Calculated properties

| compound | space group | system | theory | remark | result |
|---|---|---|---|---|---|
| H-terminated 4H-SiC(0001̄) (one H per top C atom) after adsorption of 4.1 HF per nm² | - | removal of one surface atom as SiF3(g), 0.98 nm² cell | rev-vdW-DF2//r2SCAN+rVV10 | not checked against measurements; a rebuilt layer, which a real surface needn't reach; an upper bound; on the hexagonally stacked one of this polytype's two terraces | lowest removal energy found among the sites, with any ligands supplied by the surface 3.99 eV |
| gaseous BCl2(hfac)⁻ | - | doublet, anion of: dichloro(hexafluoroacetylacetonato)borane | ωB97X-D3(BJ) | - | net Hirshfeld charge on the B atom 0.16 e; algebraically smallest Hirshfeld charge of an individual chlorine atom -0.24 e; max. Hirshfeld charge on one Cl atom -0.23 e; summed Hirshfeld atomic charges of the hexafluoroacetylacetonato ligand -0.69 e; spin population (Hirshfeld) of the boron atom 0.02; lowest integrated spin density on a single Cl atom (Hirshfeld partitioning) 0.00 |
| Li-doped m-Hf₀.₅Zr₀.₅O₂ (P21/c), 6.25 cat% Li, with 4.69% compensating O vacancies | - | stress-free, one quasi-random Hf15Zr15Li2O61 cell | LDA | not checked against measurements | computed energy band gap (counting any defect levels) 3.71 eV |
| OsAl | Pm-3m | antisite disorder, long-range order parameter 0.00, where 1 is ordered and 0 random, begun with parallel moments, atoms at rest, averaged over directions | r2SCAN + Kubo-Greenwood on PBEsol geometries | not checked against measurements; run without spin, though such a defect may be magnetic; the lattice partly rebuilt itself on relaxing; a cell changed shape, which a film might not allow; this functional tends to overestimate metals' moments; relaxed without spin | spin-up residual resistivity (spin parallel to the initial moments) 410 μΩ-cm; single-spin-channel residual resistivity ρ0 (spin antiparallel to the initial magnetisation) 410 μΩ-cm |
| silicon | - | substitutional Au atom neighboring a vanadium interstitial defect, net spin 2 μB at charge 0 and 3 μB at charge -1 | HISS | this method missed its lab check | (0/-) thermodynamic transition level above the valence band edge 0.89 eV; (0/-) thermodynamic transition level below the conduction band edge 0.53 eV |
| NiN* → Ni* + N* on Al-terminated NiAl(100) | - | - | RPBE//rev-vdW-DF2 | - | activation energy from the adsorbed reactant 0.23 eV |
| a-InGaZnO (In:Ga:Zn = 3:2:1) | - | O atom (bonded to 2 In and 1 Ga; 3.99 Å from the defect) at interstitial H (charge -1; as a hydroxyl; nearest metals Zn at 2.2 Å, Zn at 2.4 Å, Zn at 2.5 Å, In at 3.0 Å and In at 3.1 Å) | r²SCAN | not checked against measurements; a learned potential made the glass; the structure isn't a minimum in HSE06; it may ionize in a larger cell; metals trap two of the electrons, and in HSE06 such forms are almost never as stable as charge +1; without the cell's charged background, about 0.2 eV higher per unit of positive charge; with the core hole its sign may differ | ΔEB(O 1s, initial state) with respect to the pristine-film O average -0.37 eV; initial-state contribution to the O 1s binding energy shift, referenced to the same atom with no defect present 0.26 eV |
| F diffusion along the coincidence interface of Rh(111) with bcc Ta(110) | - | matched at 6:5 surface cells, rotated by 19.5°, Ta strained by -0.4% and -2.4% | PBEsol | the same calculation in r2SCAN missed its lab check; an idealized interface; metastable, as the host can rebuild around the defect; may depend on the cell's width | migration energy of the F–vacancy pair on Rh sites along [1̄01] 1.41 eV |
| reaction Ru(CH2CHCH2)2(cod)* → Ru(CH2CHCH2)(CH2CHCH)(cod)* + H* on Ru(0001) precovered with 7.5 CO per nm² | - | 1.59 nm² cell, cod: 1,5-cyclooctadiene | harmonic transition-state theory on optB88-vdW//rev-vdW-DF2 | the same calculation in rev-vdW-DF2 missed its lab check on clean surfaces' barriers; may be too fast, as any rise to the separated fragments isn't counted | log10(kf/s⁻¹) at 200 °C 6.5; log10(kf/s⁻¹) at 300 °C 7.6; log10(kf/s⁻¹) at 400 °C 8.4 |
| ZrSiO₄ glass | - | reaction Si-O + H2 → Si-H + H-O of one molecule with one Si-O bond, lowest found in a search over such bonds | PBE0-D3(BJ) on r2SCAN+rVV10 geometries | barely checked against measurements; a learned potential made the glass; probably about 0.2 eV too low, to judge by coupled cluster on molecules; the search is unsure in glasses with a metal; the attacked bond doesn't fully break | E(TS) − E(free molecule) − E(empty glass) 1.28 eV |
| gaseous Pt(cod)(OH)2 | - | cod: 1,5-cyclooctadiene | ωB97X-D3(BJ) | - | dipole moment 4.20 D |
| amorphous InGaZnO4 of low density (4.75 g/cm³) | - | Zn atom (neighbours O at 1.96, 2.00, 2.01 and 2.02 Å; nearest metal Zn at 2.87 Å; 3.45 Å from the defect) at an O vacancy holding one H (charge 0; as H on metal; the missing O was bonded to 2 In and 1 Zn; nearest metals In at 2.1 Å, Zn at 2.5 Å, In at 2.5 Å, Zn at 2.6 Å and Zn at 3.7 Å) | HSE06 on r2SCAN geometries | not checked against measurements; a learned potential made the glass; the isotropic part lacks core polarization; this form is never the stable one in HSE06 | A_iso(⁶⁷Zn) 9.7 MHz; smallest-magnitude principal value of the ⁶⁷Zn hyperfine tensor 9.0 MHz; ⁶⁷Zn hyperfine principal value (intermediate in magnitude) 9.2 MHz; ⁶⁷Zn hyperfine principal value (largest in magnitude) 10.8 MHz |
| SiO2 on Si0.5Ge0.5(001) strained to Si | - | O atom (bonded to 2 Si at 1.63 to 1.64 Å with an angle of 132°; 2.5 Å from the defect's centre; 2.8 Å into the amorphous SiO2 from the interface) at an O vacancy (charge 0; 2.7 Å into the amorphous SiO2 from the interface) in a stack | r2SCAN ΔSCF on HSE06 geometries | atoms' shifts narrowly missed their lab check; one small model of the interface; the alloy is an ordered stand-in | core-level shift (CLS) of O 1s from its mean binding energy inside the pristine (defect-free) amorphous SiO₂ -0.49 eV |
| LaF₃(0001) facet | - | ligand transfer F* + AlCl(CH3)2 → Cl* + AlF(CH3)2, which hands Cl to a top La atom (originally bonded to 9 F; already with 2 Cl in place of as many F), 1.33 nm² cell | transition-state theory on rev-vdW-DF2//r2SCAN+rVV10 | r2SCAN+rVV10 missed its lab check on barriers; a higher saddle may lie on the way; a lower path may exist; the products lie above the transition state; the saddle may be that of another motion | log10 of the kinetic constant in s⁻¹ for the adsorbed molecule passing over the barrier at 150 °C 6.4; log10 of the kinetic constant in s⁻¹ for the adsorbed molecule passing over the barrier at 250 °C 7.6; log10 of the kinetic constant in s⁻¹ for the adsorbed molecule passing over the barrier at 350 °C 8.4 |
| AlAs | F-43m | recoiling Al atom, bonded to 4 As, 144-atom cell at 0 K, kicked along [-1 0.15 0.55], 46° from pointing at a bonded neighbour, on a line that passes 1.1 Å from the As atom 4.6 Å ahead, one trajectory after a recoil of 29.7 eV | r2SCAN molecular dynamics | - | recoil atom displacement after 35.93 fs 3.28 angstrom; recoil atom displacement after 54.4 fs 2.84 angstrom; recoil atom displacement after 81.89 fs 2.28 angstrom; recoil atom displacement after 123.24 fs 2.27 angstrom; recoil atom displacement after 180.58 fs 3.32 angstrom; recoil atom displacement after 271.24 fs 4.85 angstrom |
| bare rutile SnO2(110) | - | ordered monolayer of the thiol C6H6S (R-SH → RS* + H*, R = phenyl, H* on a surface anion), 3.11 molecules per nm², 2 per cell | optB88-vdW on rev-vdW-DF2 geometries | not checked against measurements; sensitive to the slab's thickness | grafting energy per molecule from the vapour onto the ungrafted surface (favourable when negative) -2.19 eV |